First-principles data

HSE06 + SOC predicts that GaSb/InP0.5625Sb0.4375, coherently strained to (110)-oriented InP0.5625Sb0.4375 has an electron barrier from the first layer into the second of -0.377 eV, a hole barrier from the first layer into the second of 0.433 eV, a calculated first layer's gap of 0.438 eV and a calculated second layer's gap of 0.494 eV. HSE06 with r²SCAN's spin-orbit shift predicts that a Bi2Te3/TiNBr van der Waals heterostructure (remark: unreliable, as it has next to no gap) has a calculated lower sheet's gap of 1.60 eV. HSE06 + SOC gives In0.8125Ga0.1875As0.3125P0.6875/In0.6875Ga0.3125As0.1875P0.8125, coherently strained to (001)-oriented InP an electron barrier from the first layer into the second of 0.0996 eV, a hole barrier from the first layer into the second of -0.0134 eV, a calculated first layer's gap of 1.10 eV and a calculated second layer's gap of 1.18 eV. r²SCAN+rVV10 gives NiAl(110)/ZnSnP2(110) a shortest distance across of 2.42 Å and an interface dipole of 0.251 eV. r²SCAN+rVV10 with HSE06 band edges gives P21/c XeF4(10-2) on F-43m InP(110) a valence offset (film less substrate) of -0.574 eV and a conduction offset (film less substrate) of 2.69 eV. DFT (r2SCAN) predicts that amorphous SiO2/HfO2 with an oxide layer of 75% Ba and 25% Nb (remark: a learned potential made the glass) has a threshold shift of -1.18 V, an added thickness of 3.15 Å and an energy per cation from its crystalline oxide of -1.32 eV. r²SCAN+rVV10 with HSE06 band edges gives R-3m Ba3As2O8(01-15) on R-3m Sr3V2O8(01-15), fit 2 a valence offset (film less substrate) of -0.377 eV and a conduction offset (film less substrate) of 0.660 eV. r²SCAN+rVV10 gives ScAs(100)/BaCu2Se2(100) (remark: this method failed a lab check: work of separation) a work of separation of 1.23 J/m². r²SCAN+rVV10 predicts that BaWO4(001)/Sr3Sn2O7(100) has a work of separation of 0.906 J/m², a shortest distance across of 2.44 Å and an interface dipole of 1.46 eV. r²SCAN+rVV10 predicts that Ni(001)/AlF3(11−20) has a spacing of 2.09 Å. r²SCAN+rVV10 with HSE06 band edges predicts that Fm-3m TaC(100) on P4/mbm RbAlF4(001) (remark: this method failed a lab check: a barrier's change between two metals on one substrate) has an electron barrier of 5.49 eV and a hole barrier of 4.17 eV. r²SCAN+rVV10 gives TiAl(110)/α-W(110), fit 4 a work of separation of 4.49 J/m², a shortest distance across of 2.59 Å and a contact potential of -0.796 eV. r²SCAN+rVV10 gives TiSi2(010) (Fddd)/Ba2SnO4(001) (remark: this method failed a lab check: work of separation) a work of separation of 1.24 J/m². r²SCAN+rVV10 predicts that Pt2Ge3(100)/Ir(111) has a work of separation of 3.49 J/m², a shortest distance across of 2.39 Å and a contact potential of -0.855 eV. r²SCAN+rVV10 gives Ta6S(10-1)/triclinic HfZrO4(001) [baddeleyite (001)] (remark: this method failed a lab check: work of separation) a work of separation of 2.34 J/m². dielectric-dependent PBE0 predicts that the 4H-SiC–a-Si0.8Zn0.2O1.8 interface (remark: a learned potential made the glass) has a calculated insulator gap of 8.28 eV. HSE06 + SOC gives AlAs0.625P0.375/Al0.3125Ga0.6875As on GaAs(001) an electron barrier from the first layer into the second of 0.314 eV, a hole barrier from the first layer into the second of -0.531 eV, a calculated first layer's gap of 1.93 eV and a calculated second layer's gap of 1.72 eV. r²SCAN+rVV10 gives P42/mnm TiO2(110) on F-43m BN(110) a work of separation of 0.377 J/m², a shortest distance across of 1.51 Å and an interface dipole of -0.848 eV. r²SCAN+rVV10 predicts that Zr(0001)/TiIr3(111) has a work of separation of 5.60 J/m², a shortest distance across of 2.71 Å and a contact potential of -0.679 eV. DFT (r2SCAN) gives the (102) surface of SrPd2Si2 (I4/mmm) a surface energy of 1.01 J/m². r²SCAN+rVV10 predicts that ThOS(001)/GaAs(100) has a work of separation of 1.01 J/m², a shortest distance across of 2.57 Å and an interface dipole of -0.0621 eV. r²SCAN+rVV10 gives CuS(0001)/ZrTe(11-20) a work of separation of 2.24 J/m², a shortest distance across of 2.53 Å and a contact potential of 0.211 eV. r²SCAN+rVV10 gives P3121 Te(10-10) on Pnnm OsAs2(101) a work of separation of 1.76 J/m², a shortest distance across of 2.64 Å and an interface dipole of -0.408 eV. r²SCAN+rVV10 gives tetragonal MoO2(001)/TiN(100) a work of separation of 2.05 J/m², a shortest distance across of 1.93 Å and a contact potential of 1.37 eV.